Computed values

Calculations on dissociation of adsorbed Si2H6 into 2 adsorbed SiH3 on Mo(321) at a Br precoverage of 6.3 nm⁻² (supercell area of 1.11 nm²) with RPBE//rev-vdW-DF2 (remark: not checked against measurements; an adsorbed state may be short-lived; it may split as it lands; the layer rearranges into a higher form than its reference, and a lower one may exist) yield a reaction energy with each species adsorbed separately of -1.95 eV.
Calculations on a substitutional molybdenum impurity at the zirconium site (Mo_Zr) in m-zirconium oxide (charge -1, spin 3/2, about C1 symmetry, nucleus: Mo with 6 O at 2.03 to 2.25 Å, part of the defect and with the most spin) with DD-PBE0 on HSE06 geometries yield a local spin population from Voronoi analysis of 2.420 electrons.
With rev-vdW-DF2, we obtain for Me-amd ligand loss from AlH(Me-amd)* to give AlH* and Me-amd* on the (0001) surface of cobalt (Me-amd: N,N'-dimethylacetamidinate) an Al-N bond length in the transition state (breaking bond) of 2.57 Å, a ν‡ (magnitude of the imaginary frequency, fixed slab) of 31 cm-1, a net Bader charge of the adsorbate at the transition state of 0.20 e and a change in forward activation energy on including zero-point energy of -0.03 eV.
Calculations on the reaction Mg(C5H5)2(g) → MgC5H5* + C5H5* (dissociative adsorption; MgC5H5 goes to the N atom and C5H5 to the Ga atom) at two top atoms that face each other across a trough (bare Ga and bare N) on clean GaN (10-10) (1.32 nm² supercell) with r2SCAN+rVV10 (remark: crowded by its periodic images; the saddle covers only a later part of the step) yield a transition-state interatomic distance of the Mg–N bond made in the reaction of 2.05 Å, a transition-state interatomic distance of the C–Ga bond made in the reaction of 2.23 Å, a length of the shortest of 5 scissile Mg–C bonds in the TS geometry of 2.68 Å, a TS bond length r(Mg–C), longest of 5 bonds broken in the reaction of 4.73 Å and a lower bound on the TS imaginary frequency of 112 cm-1.
With HISS + one-dimensional multiphonon theory with HSE06 coupling, we obtain for a substitutional magnesium impurity at the silicon site (Mg_Si) in 3C-carborundum (space group F-43m) (overall spin moment 1 μB when the defect charge is -1, 0 μB when it is -2) (remark: from an extrapolated curve; other routes probably dominate; such values missed their lab check badly, and real capture can be far faster) a hole-capture cross section of the -2 charge state at room temperature, direct multiphonon process of 4.3e-17 cm².
Calculations on an N atom (bonded to 2 C and Hf, and to Si of the surface) of intact adsorbed Hf(NEtMe)4 on amorphous SiO2 with 4.1 F per nm² (coverage 0.69 per nm²) with r2SCAN ΔSCF on r2SCAN+rVV10 geometries (remark: its lab check passed, but had no case like this; one small patch, and a learned potential made the glass; the surface is metastable, as it has a lower form) yield a N 1s binding energy (referenced to the vacuum level of the adsorbate-free surface, calibrated to one measured line) of 404.76 eV.
Calculations on the etch step *GaF2 + *O + HF(g) + H2O(g) → *GaF2-F + *O-H + H2O(g) (HF splitting its H-F bond over GaF2 and O, with H2O as the proton's relay) on fluorinated β-Ga2O3(010), with 2.9 terminal F and 8.7 bridging F per nm² (at a site with one Ga that starts bonded to F at 1.75, F at 1.99, O at 1.87, O at 1.87 and O at 2.05 Å, 1.37 nm² cell) with RPBE//r2SCAN+rVV10 (remark: not checked against measurements; the surface is metastable, as it has a lower form) yield a ΔE_ads of the co-adsorbed reactant pair (negative if favorable) of -1.28 eV and a ΔE (separated reactants → separated products) of 0.09 eV.
Calculations on a 2-atom Ir cluster on Si(100)-(2×1), with one H on each dimer atom (lowest form found, including any reaction with the surface) with r2SCAN+rVV10 (remark: an atom lies within the surface; the lowest form lies wholly beneath the top layer; it reacts with the surface, and a lower structure may well be missing) yield a d_min(Ir-Ir) in the cluster of 3.22 Å, a nearest-neighbor distance to a surface Si atom of 2.27 Å, a sum of the Bader charges of the cluster atoms of -2.86 e and an adhesion energy of the cluster to the support, without cluster relaxation energy (positive = attractive) of 10.64 eV.
With PBEsol ΔSCF on r2SCAN+rVV10 geometries, we obtain for a Si atom (bonded to N and 3 C) of intact adsorbed SiMe3(NMe2) on bare amorphous Al2O3 substrate (coverage = 0.90/nm2) (remark: not checked against measurements; one small patch, and a learned potential made the glass; at best metastable, as a reacted form is lower) a Si 2p3/2 core-electron binding energy shift (ΔCEBE) from Si attached to N and 3 C in an isolated Me3SiNMe2 molecule of 0.99 eV.
Calculations on the aqueous equilibrium [Bi(NO3)(H2O)7]²⁺ + NO3⁻ ⇌ [Bi(NO3)2(H2O)4]⁺ + 3 H2O (ligand, in any protonation state: nitrate) with r2SCAN-D4/SMD//B3LYP-D4 with no outer waters (remark: the same calculation in ωB97M-V/SMD missed its lab check; the method's mean absolute error on like measurements is 10.1 log units) yield a log K for binding at 25 °C of 2.7.
With HSE06 on r2SCAN+rVV10 geometries, we obtain for (Zn, Hf) co-doped layered hexagonal GaN with 16.7% Zn and 16.7% Hf on the cation sites, layers held flat (in-plane lattice fixed to that of wurtzite (0001) at -2% biaxial strain, one Ga32Zn8Hf8N48 special quasirandom structure) (remark: this method missed its lab check) a calculated energy gap (counting any defect levels) of 2.5 eV.
Calculations on Te-substituted Si3Ge (P-4m2, 0.521% of Si atoms replaced, dopant density 1.9×10²⁰ cm⁻³) (chemically ordered alloy, neutral supercell dopants, site coordinated by 2 Si + 2 Ge, host r2SCAN lattice constants, mm2 site symmetry, SOC neglected) with LAK on r2SCAN geometries (remark: not checked against measurements; another form is close in energy, and other methods may prefer it) yield a doped-to-undoped band velocity ratio at the Fermi surface, corrected for supercell band folding of 0.92, a Fermi-surface spectral weight of the unfolded band of 75 %, a proportion of the band's wavefunction weight on Te sites at E = E_F of 5.4 % and a Fermi-surface band character from the original atom on the dopant site, before substitution of 0.4 %.
With DFT-HSE06, we obtain for a substitutional strontium impurity at the hafnium site neighboring a substitutional yttrium impurity at the hafnium site (Sr_Hf–Y_Hf) in HfZrO4 (hafnium zirconate) (space group Pc) (polar orthorhombic phase, Hf and Zr in alternate (001) planes, charge 0, spin 1/2, about C1 symmetry, nucleus: O with 2 Zr at 2.07 to 2.08 Å, 1 Y at 2.25 Å and 1 Sr at 2.86 Å, 2.63 Å from the atom with the most spin) (remark: a lower, rearranged state exists) a l = 1 component of the spin population in the atom's PAW sphere of 0.045 electrons.
Calculations on an F atom (bonded to Si, and to Hf of the surface) of intact adsorbed SiF4 on fluorinated monoclinic HfO2(-111), with 18.3 F per nm² (coverage 0.76 per nm²) with r2SCAN ΔSCF on r2SCAN+rVV10 geometries (remark: its lab check passed, but had no case like this; the surface is metastable, as it has a lower form) yield a F 1s binding energy (referenced to the vacuum level of the adsorbate-free surface, calibrated to one measured line) of 694.37 eV.
With PBEsol ΔSCF on r2SCAN+rVV10 geometries, we obtain for a surface O atom (bonded to Si, and to Hf of the adsorbate; level with the adsorbate-free surface's top heavy atom) beside reacted Hf(NMe2)4 (turned into C8H25HfN4 (with H from the slab, on O)) on OH/H-terminated Si0.5Ge0.5(100) (OH on Si and H on Ge of each dimer, alternating sides along the row) (coverage = 0.82/nm2) (remark: its lab check passed, but had no case like this; one random arrangement of the alloy; other products may be lower) an O 1s binding energy (referenced to the vacuum level of the adsorbate-free surface, calibrated to one measured line) of 534.88 eV.
Calculations on an O atom (bonded to 2 Zn at 1.97 to 2.04 Å, 1 Hf at 2.09 Å and 1 In at 2.17 Å; 2.1 Å from the defect's centre; 1.2 Å into the amorphous In3GaZn2O8 from the interface) at an O vacancy with added NH (charge +6; 0.7 Å into the amorphous In3GaZn2O8 from the interface) in a stack of amorphous HfO2 film on amorphous In3GaZn2O8 with PBEsol ΔSCF on HSE06 geometries (remark: atoms' shifts narrowly missed their lab check; one small model of the interface; includes a wider rearrangement of the stack; atoms move off their sites; the passivant doesn't stay bonded at the defect; a lower structure may be missing) yield a defect-induced shift in the O 1s binding energy of the same atom of 0.74 eV, an initial-state O 1s binding energy shift relative to the same atom in the defect-free structure of 0.71 eV and an O 1s chemical shift due to final-state effects, relative to the same atom in the defect-free system of 0.03 eV.
Calculations on a top Zr atom (originally bonded to 6 F) carrying 4 H (the surface has 4 F fewer) on amorphous ZrF4 (1.39 nm² cell) with r2SCAN+rVV10 (remark: one site of one small amorphous model) yield a Bader charge q of the zirconium atom of 2.58 e, a total ligand charge from Bader analysis of -2.10 e, a displacement of the Zr atom away from the surface of -0.63 Å, a smallest bond length linking the zirconium atom to the surface of 2.11 Å and a number of surface bonds retained by the Zr atom of 3.
Calculations on the reaction HCHO* → CH2* + O* on Rh(111) precovered with 1.9 (MeCp) per nm² (1.57 nm² cell) with harmonic transition-state theory on RPBE//rev-vdW-DF2 yield a log₁₀ of the forward rate constant k_f (s⁻¹) at 200 °C of 2.2, a log₁₀ of the forward rate constant k_f (s⁻¹) at 300 °C of 4.2, a log₁₀ of the forward rate constant k_f (s⁻¹) at 400 °C of 5.5 and a 300 °C reverse rate constant per site at unit coverages, log10(k/s⁻¹) of 1.0.
With r2SCAN+rVV10, we obtain for O_i near the a-SiO2/1L-MoS2 interface (7.8 Å into the amorphous SiO2 from interface 2, bonded to 1 O + 1 Si at charge 0, bonded to 2 Si at charge -2, Fermi level at the VBM of monolayer MoS2, against O2 molecules) (remark: one site in one model; not checked against measurements) an E_form(q = 0) of 1.25 eV, an E_form(q = -1) of 1.97 eV and an E_form(q = -2) of 2.65 eV.
With DFT-HSE06, we obtain for near-interface V_Si in a SiO2/Si0.75Ge0.25(001) stack (Si0.75Ge0.25 strained to Si) (Si0.75Ge0.25 side of interface 1, d = 7.8 Å, NN = 1 Ge + 3 Si) (remark: one site in one model; this method missed its lab check) a 29Si isotropic hyperfine interaction at the main spin-bearing atom, charge state -1 of -284.2 MHz.
With RPBE//rev-vdW-DF2, we obtain for the reaction Cu(iPr-amd)* → Cu(CH3CH(CH2)NC(CH3)NCH(CH3)CH3)* + H* on Al-terminated θ-CuAl2(001) precovered with 1.1 iPr-amd per nm² (1.83 nm² cell, iPr-amd: N,N'-diisopropylacetamidinate) an activation barrier relative to the adsorbed reactant of 1.65 eV, an energy of the activated complex relative to the reactant in the gas phase of -0.53 eV and a change in transition-state energy from the clean surface, with both energies relative to the gas of 0.75 eV.
Calculations on diffusion of N in bulk bcc W with DFT-r2SCAN (remark: this method missed its lab check) yield a ΔE_sub of N relative to the most stable N state there of 0.93 eV and an excess energy of N on an interstitial site over the most favorable N configuration there of 0.00 eV.
With DFT-PBEsol, we obtain for a cell of 16 BaO formula units in the NaCl structure with 1 Mg substituting for Ba (R3m phase, no external stress, a ≤ b ≤ c in pseudocubic notation) (remark: the same calculation in PBEsol on the r2SCAN+rVV10 structure missed its lab check) an optical relative permittivity parallel to a of 4.26, a high-frequency relative permittivity ε_∞ in the b direction of 4.26 and a high-frequency dielectric constant along c of 4.26.
With rev-vdW-DF2, we obtain for Ru(PF3)5 adsorbed on Ru(0001) already carrying 5.7 NH adsorbates per square nanometre (supercell area of 1.59 nm²) a q_ads (Bader) of -0.09 e, a work-function difference between the surface with and without the adsorbate of 0.08 eV and an ω_max of the adsorbate (harmonic) of 905 cm-1.